{"formula": "C₁₆H₁₆ClNO₃", "sg": "P2₁, #4", "xc": "r2SCAN+rVV10", "energy separation ΔE to the next valence band [eV]": 0.00}
{"formula": "La₂Hf₂O₅Te₂", "sg": "I4/mmm, #139", "xc": "r2SCAN+rVV10", "energy separation ΔE to the next valence band [eV]": 0.00}
{"formula": "La₂ScAlS₆", "sg": "P2₁/c, #14", "xc": "r2SCAN", "energy separation ΔE to the next valence band [eV]": 0.04}
{"formula": "ZrSnCl₆", "sg": "R3̄, #148", "xc": "r2SCAN+rVV10", "energy separation ΔE to the next valence band [eV]": 1.09}
{"formula": "Cs₂Rb₅O₂Cl₃", "sg": "I4/mmm, #139", "xc": "r2SCAN+rVV10", "energy separation ΔE to the next valence band [eV]": 0.00}
{"formula": "C₁₂H₁₄CdCl₂N₂", "sg": "P2₁/c, #14", "xc": "r2SCAN+rVV10", "energy separation ΔE to the next valence band [eV]": 0.00}
{"formula": "tremolite (Ca₂Mg₅Si₈O₂₂(OH)₂)", "xc": "r2SCAN", "energy separation ΔE to the next valence band [eV]": 0.02}
{"formula": "Y₄AlSbS₉", "sg": "Aea2, #41", "xc": "r2SCAN", "energy separation ΔE to the next valence band [eV]": 0.00}
{"formula": "Sr₂ZrTiO₆", "sg": "P4mm, #99", "xc": "r2SCAN", "energy separation ΔE to the next valence band [eV]": 0.01}
{"formula": "AgRhMo₂O₈", "sg": "P3̄m1, #164", "xc": "r2SCAN", "energy separation ΔE to the next valence band [eV]": 0.04}
{"formula": "C₁₀H₅BrCl₂N₂", "sg": "P2₁, #4", "xc": "r2SCAN+rVV10", "energy separation ΔE to the next valence band [eV]": 0.09}
{"formula": "C₈H₁₀N₄O₂", "sg": "P2₁/c, #14", "xc": "r2SCAN+rVV10", "energy separation ΔE to the next valence band [eV]": 0.00}
{"formula": "Na₃LaTi₂Nb₂O₁₂", "sg": "C2, #5", "xc": "r2SCAN", "energy separation ΔE to the next valence band [eV]": 0.14}
{"formula": "RbScP₂S₇", "sg": "C2, #5", "xc": "r2SCAN+rVV10", "energy separation ΔE to the next valence band [eV]": 0.22}
{"formula": "CaPbHgO₄", "sg": "P2/m, #10", "xc": "r2SCAN", "energy separation ΔE to the next valence band [eV]": 0.11}
{"formula": "In₇Br₉", "sg": "Pa3̄, #205", "xc": "r2SCAN+rVV10", "energy separation ΔE to the next valence band [eV]": 0.00}
{"formula": "Rb₅YO₄", "sg": "Pmmn, #59", "xc": "r2SCAN+rVV10", "energy separation ΔE to the next valence band [eV]": 0.00}
{"formula": "BaZnS2", "sg": "Pnma", "xc": "r2SCAN+rVV10", "energy separation ΔE to the next valence band [eV]": 0.00}
{"formula": "C₁₁H₂₄N₂O₄", "sg": "P1, #1", "xc": "r2SCAN+rVV10", "energy separation ΔE to the next valence band [eV]": 0.05}
{"formula": "NdDyS3", "sg": "Pnma", "xc": "r2SCAN", "energy separation ΔE to the next valence band [eV]": 0.00}
{"formula": "Cs₃K₂TcO₆", "sg": "C2/m, #12", "xc": "r2SCAN", "energy separation ΔE to the next valence band [eV]": 0.00}
{"formula": "LaTiNbO₆", "sg": "P3̄1c, #163", "xc": "r2SCAN", "energy separation ΔE to the next valence band [eV]": 0.01}
{"formula": "Péligot's salt (KCrO₃Cl)", "xc": "r2SCAN", "energy separation ΔE to the next valence band [eV]": 0.00}
{"formula": "SrPbHf2O6", "sg": "Imm2", "xc": "r2SCAN", "energy separation ΔE to the next valence band [eV]": 0.50}
{"formula": "C₁₂H₈CdI₂N₂", "sg": "C2/c, #15", "xc": "r2SCAN+rVV10", "energy separation ΔE to the next valence band [eV]": 0.04}
{"formula": "skippenite (Bi₂TeSe₂)", "sg": "R3̄m, #166", "xc": "r2SCAN+rVV10", "energy separation ΔE to the next valence band [eV]": 0.41}
{"formula": "NaPF6", "sg": "Fm-3m", "xc": "r2SCAN", "energy separation ΔE to the next valence band [eV]": 0.00}
{"formula": "PbBiO2Cl", "sg": "Cmcm", "xc": "r2SCAN", "energy separation ΔE to the next valence band [eV]": 0.00}
{"formula": "CaAuF₅", "sg": "P1̄, #2", "xc": "r2SCAN", "energy separation ΔE to the next valence band [eV]": 0.02}
{"formula": "Rb₄AgAuSb₂", "sg": "C2/m, #12", "xc": "r2SCAN+rVV10", "energy separation ΔE to the next valence band [eV]": 0.14}
{"formula": "C₁₃H₁₁BrO₂", "sg": "P2₁, #4", "xc": "r2SCAN+rVV10", "energy separation ΔE to the next valence band [eV]": 0.03}
{"formula": "RbUO₃Cl", "sg": "P2₁/m, #11", "xc": "r2SCAN", "energy separation ΔE to the next valence band [eV]": 0.26}